Simulation summary

* Ta2NbW5 (Pmm2), neutral W vacancy (site 2 of 3), 32-atom cell: r2SCAN+SOC density of states N(E) averaged over approximately E_F ± 0.4 eV 0.784 states/eV per atom
* GeS2 (P42/nmc), substitutional Cr impurity at the Ge site, 1-in-8 replacement: r2SCAN+D3(BJ) lattice parameter along the a axis 3.486 angstrom, lattice constant c 10.89 angstrom, average distance from the dopant site to its 4 nearest neighbors 2.182 angstrom, atomic volume change ΔΩ/Ω_0 -0.467 %
* CaYPt2 (Fm-3m): DFT (r2SCAN) cell volume per atom 20.8 Å3/atom
* Ta6Mo (I4/mmm), substitutional vanadium impurity at the Ta site (site 2 of 3), 1-in-30 replacement: DFT-PBEsol density of states N(E) averaged over approximately E_F ± 0.4 eV 1.172 states/eV per atom
* MgBeGe2P3Sb (P1): DFT-PBEsol (remark: doubtful) average high-frequency dielectric constant 13.15, static refractive index n(0) averaged over directions 3.626
* Zn8SSeTe6 (Pmm2), neutral Te-on-Zn antisite defect (next to 1 S and 3 Te), cell size N_atoms = 32: DFT (LDA) computed width of the largest electronic gap close to E_F 0.537 eV, computed energy gap between occupied and unoccupied states 0.000 eV
* MnFeB2 (Amm2), (010) surface, film 7.2 angstroms in thickness: r2SCAN+rVV10 net magnetic moment μ 1.19 μB/atom
* Ti2VSn2S10 (C2/m), 2D slab, 2 monolayers: HSE06+D3(BJ) (remark: doubtful: this k-mesh is coarse for a metal) VBM depth below vacuum 6.74 eV
* RhPt3In, (001) film, about 8 Å thick ({110} on the underlying tetragonal axes): DFT (r2SCAN) density of states N(E) averaged over approximately E_F ± 0.2 eV 1.031 states/eV per atom
* Sc2Hf3N4 (P-3m1), (10-10) surface, film 11.0 angstroms in thickness: WC density of states N(E) averaged over approximately E_F ± 0.2 eV 0.500 states/eV per atom
* ScNiZn3 (Pm-3m), neutral Zn-on-Ni antisite defect, cell size N_atoms = 30: DFT (r2SCAN) density of states N(E) averaged over approximately E_F ± 0.4 eV 0.444 states/eV per atom
* SrMg2F6 (P-31m), (11-20) surface, film 10.5 angstroms in thickness: PET-MAD-S 1.6 (machine-learned potential) γ_surf 0.78 J/m²
* Hf3SnO8 (P-43m): DFT-PBEsol (remark: doubtful: two programs disagree under PBEsol) cell volume per atom 11.0 Å3/atom
* FeGe2 (I4/mcm), Pt substituting for Fe, 1 in 8: DFT (r2SCAN) lattice parameter along the a axis 5.918 angstrom, lattice constant c 5.008 angstrom, average distance from the dopant site to its 10 nearest neighbors 2.636 angstrom, atomic volume change ΔΩ/Ω_0 1.744 %
* Sc8Al8SO23 (P1): RS-DDH computed width of the largest electronic gap close to E_F 6.335 eV, computed energy gap between occupied and unoccupied states 6.335 eV
* La6Ge3I5 (P-1), neutral La-site vacancy (next to 4 Ge and 2 I), 28-atom supercell, referenced to the pure elements: hybrid DFT (HSE06) (remark: doubtful: it includes the strain energy of another functional's geometry) formation energy E_f 4.98 eV